First-principles data

Task: estimate the r2SCAN result for the chlorine-on-oxygen substitutional defect in amorphous indium-gallium-zinc oxide (In:Ga:Zn molar ratio of 1:3:2) (charge +1, as a chloride ion, with Cl bonded to Ga at 2.24 Å, Zn at 2.47 Å) (remark: a learned potential made the glass).
Answer: highest harmonic wavenumber of the defect's atoms, with the host held 297 cm-1 and Bader charge of that Cl -0.64 e

Task: estimate the RPBE result for gallium nitride (#186) (WZ structure, constant hydrostatic P = 4 GPa, (0001)[1-100] shear loading, other σij relaxed, stress and strain referenced to the unsheared crystal at P) (remark: not checked against measurements).
Answer: ideal shear strength (first peak of the true stress) 18.6 GPa and engineering shear strain at the peak stress 31.5 %

Q: What does ωB97M-V//PBE0-D3(BJ) give for the gas-phase reaction ZnMeI → ZnMe + I?
A: The bond dissociation enthalpy at 298 K is 327.3 kJ/mol, the Gibbs energy of reaction at 298 K and 1 bar is 290 kJ/mol, the Gibbs energy of reaction at 500 K and 1 bar is 263 kJ/mol and the Gibbs energy of reaction at 700 K and 1 bar is 237 kJ/mol.

Task: estimate the optB88-vdW//rev-vdW-DF2 result for the dissociation of adsorbed NH2NH into adsorbed NHNH and H on Ru(10-11) (remark: the same calculation in rev-vdW-DF2 missed its lab check).
Answer: activation barrier from the adsorbed reactant 0.82 eV

Task: estimate the CCSD(T)//ωB97X-D3(BJ) result for the gas-phase DI process e⁻ + HfF4(NH3) → 2e⁻ + HfF4⁺ + NH3 (remark: not checked against measurements).
Answer: thermochemical threshold energy at 0 K 15.36 eV

Task: estimate the PBEsol on r2SCAN geometries result for ruthenium interstitial in amorphous Y2Si2O7 (charge state +2, averaged over cells) (remark: not checked against measurements; a learned potential made the glass).
Answer: barrier to migrate 10 Å from its lowest site 3.10 eV

Task: estimate the HSE06 on r2SCAN+rVV10 geometries result for an isolated slab with 3 metal-atom layers built from bulk P21/c ZrO2 in the (-111) orientation (with 4 adsorbed H2O per face in a 44 Å² surface unit cell) (remark: this method missed its lab check; some molecules are loosely bound and turn easily; sensitive to the arrangement of H; the k-mesh can miss a band edge).
Answer: ionisation energy (from the bulk band edge, face with the higher vacuum level) 7.27 eV and ionisation energy (from the bulk band edge, face with the lower vacuum level) 6.35 eV

Q: What does r2SCAN + Boltzmann transport with a constant mean free path give for PtTl2 intermetallic (#140) (r2SCAN-optimized geometry) (remark: not checked against measurements)?
A: The transverse orbital magnetoresistance Δρ/ρ (averaged over three axes, with field times mean free path at 100 T nm) is 2.9 %, the transverse orbital magnetoresistance Δρ/ρ (averaged over three axes, with field times mean free path at 1000 T nm) is 76 %, the longitudinal orbital magnetoresistance Δρ/ρ (averaged over three axes, with field times mean free path at 100 T nm) is 1.6 % and the longitudinal orbital magnetoresistance Δρ/ρ (averaged over three axes, with field times mean free path at 1000 T nm) is 23 %.

Task: estimate the transition-state theory on HSE06-D3(BJ)//r2SCAN+rVV10 result for the reaction Ru(acac)2(CO)2 → Ru(acac)2(CO)* + CO (Ru(acac)2(CO)2 = bis(acetylacetonato)dicarbonylruthenium) on methylated a-SiO2 representing SiOCH, with surface densities of 2.8 nm⁻² for Si-CH3 and 1.4 nm⁻² for OH (1.45 nm² supercell, gas pressure 10 Pa) (remark: r2SCAN+rVV10 missed its lab check on sticking probabilities; one patch of a glass that a learned potential made; the slab may have a lower form; with estimated vibrations).
Answer: log10 of the rate constant of the reaction from the adsorbed state in s⁻¹ (250 °C) -3.3

Q: What does r2SCAN give for interstitial C at the coincidence interface of Si-terminated CoSi2(111) with Ru(0001) (most stable site, one solute atom per 0.86 nm², matched at 7:13 surface cells, rotated by 5.2°, Ru strained by 2% and 2%) (remark: an idealized interface, with no sites tried inside the Ru)?
A: The shortest C-Ru distance from the solute is 1.96 Å, the Bader charge of the C solute is -0.89 e and the Voronoi volume of the C solute is 8.4 Å³.

Q: What does LAK on r2SCAN geometries give for an In atom (neighbours O at 2.14, 2.17, 2.18, 2.18, 2.19 and 2.29 Å; nearest metal In at 3.22 Å; 3.72 Å from the defect) at interstitial H (charge 0; as H on metal; nearest metals Zn at 1.9 Å, In at 2.7 Å, Ga at 2.9 Å, Ga at 3.2 Å and In at 3.2 Å) in non-crystalline InGaZnO4 (remark: a learned potential made the glass; the structure isn't a minimum in HSE06; the isotropic part lacks core polarization; this form is never the stable one in HSE06)?
A: The isotropic ¹¹⁵In hyperfine coupling is -25.9 MHz, the principal ¹¹⁵In hyperfine value (smallest in size) is -25.4 MHz, the principal ¹¹⁵In hyperfine value (middle in size) is -26.0 MHz and the principal ¹¹⁵In hyperfine value (largest in size) is -26.2 MHz.

Q: What does harmonic transition-state theory on rev-vdW-DF2 give for CH3C(CH2)(CH3)N ligand transfer from adsorbed Mo(CH3C(CH2)(CH3)N)((CH3)3CN) to the Mo(321) surface leaving adsorbed Mo((CH3)3CN) (remark: this method missed its lab check on barriers)?
A: The log10 of the forward rate constant in s⁻¹ (200 °C) is -2.2, the log10 of the forward rate constant in s⁻¹ (300 °C) is 0.4, the log10 of the forward rate constant in s⁻¹ (400 °C) is 2.3 and the log10 of the backward rate constant in s⁻¹ (300 °C, per site at unit coverages) is 2.5.

Task: estimate the r2SCAN result for an O atom (bonded to 1 In and 2 Zn; 3.55 Å from the defect) at interstitial H (charge -1; as a hydroxyl; nearest metals In at 2.5 Å, In at 2.6 Å, Zn at 2.6 Å, Zn at 2.8 Å and In at 2.9 Å) in amorphous phase of In-Ga-Zn-O with 1:1:2 cation stoichiometry (remark: not checked against measurements; a learned potential made the glass; metals trap two of the electrons, and in HSE06 such forms are almost never as stable as charge +1; without the cell's charged background, about 0.2 eV higher per unit of positive charge; with the core hole its sign may differ).
Answer: initial-state O 1s binding-energy shift (relative to its element's mean in the defect-free film) -0.12 eV and initial-state O 1s binding-energy shift (relative to the same atom without the defect) 0.05 eV

Task: estimate the r2SCAN on HSE06 geometries result for a vacancy of O next to a vacancy of Sr in tetragonal SrTiO3 (I4/mcm) (charge +1, spin 1/2, on the O site with 4 Sr and 2 Ti at a mean 2.49 Å, about C1 symmetry, nucleus: O with 2 Ti at 1.87 to 1.94 Å and 3 Sr at 2.77 to 2.84 Å, 2.68 Å from the atom with the most spin) (remark: this charge is never the stable one; some of the distortion may be the host's own).
Answer: quadrupole coupling eQVzz/h of ¹⁷O -0.81 MHz and net spin on the atom (in its Voronoi cell) 0.019 electrons

Q: What does optB88-vdW//rev-vdW-DF2 give for NO adlayer on the Co/Si-terminated CoSi(100) surface (supercell area of 1.17 nm²) (remark: not checked against measurements; a forced packing, past saturation)?
A: The mean adsorption energy per adsorbate (negative if bound) (15.4 per nm²) is -1.21 eV.

Q: What does r2SCAN give for a Zn atom (bonded to 5 O; to 4 O without the defect; 2.44 Å from the defect) at interstitial H (charge -1; as a hydroxyl; nearest metals Ga at 2.4 Å, Zn at 2.4 Å, Ga at 2.7 Å, Ga at 2.8 Å and Ga at 2.8 Å) in amorphous Ga-Zn oxide (Ga:Zn = 1:1) (remark: such values missed their lab check; a learned potential made the glass; metals trap two of the electrons, and in HSE06 such forms are almost never as stable as charge +1; includes a lasting rearrangement of the glass)?
A: The quadrupole coupling C_Q of ⁶⁷Zn is 22.0 MHz and the field-gradient asymmetry η is 0.46.